an In₂S₃(001) [I4₁/amd]/AgScSe₂(10-14) [P-3m1] junction was studied in r²SCAN+rVV10, where its separation work equals 0.678 J/m², its minimum atom–atom distance between film and substrate equals 2.48 Å and its interfacial dipole equals 0.135 eV.
a LaCd(111) [Pm-3m]/InSe(0001) [P-6m2] junction was studied in r²SCAN+rVV10 (remark: this method failed a lab check: work of separation), where its separation work equals 2.04 J/m².
Within HSE06 hybrid DFT, Cd4SeS3 [Pmn21] is found to have a calculated VBM–CBM gap of 2.0 eV.
Within r²SCAN+rVV10 with HSE06 band edges, Ni(111) on BaO-ended BaZrO3(001) (cubic perovskite structure) is found to have an n-type SBH of 1.83 eV.